Q: What does PBEsol ΔSCF on r2SCAN geometries give for zinc-site lithium complexed with a hydrogen interstitial defect (Li_Zn–H_i) in sphalerite SeZn (charge 0, atom: Se with 1 H at 1.47 Å and 3 Zn at 2.52 Å, 1.5 Å from the defect) (remark: such values missed their lab check, which had only other elements)?
A: The Se 3d XPS chemical shift relative to the defect-free host is 0.95 eV.

Q: What does PBEsol ΔSCF on r2SCAN geometries give for tungsten-site niobium complexed with a hydrogen interstitial defect (Nb_W–H_i) in 2H-Se2W (2H polytype, at the measured lattice, charge 0, atom: Se with 2 W at 2.53 Å and 1 Nb at 2.55 Å, 2.6 Å from the defect) (remark: such values missed their lab check, which had only other elements)?
A: The Se 3d XPS chemical shift relative to the defect-free host is -0.23 eV.